Simulation summary

crystal	symmetry	case	method	remark	result
HfGe3O8	C2/m	neutral H interstitial, 36-atom cell, from the pure elements	HSE06 hybrid DFT	doubtful: it includes the strain energy of another functional's geometry	energy of formation 1.85 eV
iron diantimonide	No. 58	(010) surface, 6.4 Å film	DFT (PBEsol)	-	⟨dNN⟩ 2.519 Å; distance between the top and bottom atomic planes of the slab 5.292 Å; closest atom–atom distance 2.509 Å
6R-TaS2	R3m	Te substituting for S (site 1 of 4), 1 in 16	PBEsol+D3(BJ)	doubtful: the cells may differ in a second way, such as a distortion that only some of them made, so their differences needn't come from the stated change	DOS within ~0.4 eV of EF 0.483 states/eV per atom
TiCo2As2	No. 164	-	r2SCAN meta-GGA	-	a-axis length 3.779 Å; c-axis length 5.868 Å; mass density 7.223 g/cc; ⟨dNN⟩ 2.337 Å; average distance between Ti and its 6 nearest neighbours 2.639 Å
Cr2PdTe6	-	sheet	DFT (PBEsol)	doubtful: the moment doesn't fit the electron count, so bands are partly filled on this k-mesh	largest local magnetic moment (spin contribution) 2.746 μB
Sc8AlInSe2S4	C2/m	-	PET-OMAD-S (machine-learned potential)	-	polycrystalline shear modulus in the Voigt-Reuss-Hill approximation 42.10 GPa; isotropic Young's modulus in the Voigt–Reuss–Hill (VRH) scheme 108.0 GPa; highest Γ-point phonon frequency of the simulation cell 361.2 1/cm; mixing energy relative to Sc4InSeS2 and Sc4AlSeS2 in the P2/m structure 1.843 meV per atom; Poisson's ratio (Hill) 0.283; vL (polycrystal) 5.691 km/s
RuCoCu2	No. 123	-	HSE06 hybrid DFT	doubtful: it includes the strain energy of another functional's geometry	formation enthalpy 0.21 eV atom⁻¹
La2AgIn3	No. 156	-	r2SCAN meta-GGA	-	DOS within ~0.4 eV of EF 0.326 states/eV per atom
Cd4SSe2Te	No. 38	neutral vacancy on the selenium sublattice, 32-atom cell, from the pure elements	r2SCAN meta-GGA	-	energy of formation 2.65 eV
MgHgTe2	No. 115	-	HSE06 hybrid DFT	-	calculated largest spacing between adjacent energy levels near the Fermi level 1.415 eV; calculated energy of the lowest unoccupied state relative to the highest occupied state 1.415 eV
TiRhAs	No. 216	-	HSE06 hybrid DFT	-	a-axis length 5.824 Å; mass density 7.590 g/cc; ⟨dNN⟩ 2.522 Å; average distance between As and its 4 nearest neighbours 2.522 Å
V3Mn	No. 223	-	HSE06 hybrid DFT	-	DOS within ~0.4 eV of EF 0.824 states/eV per atom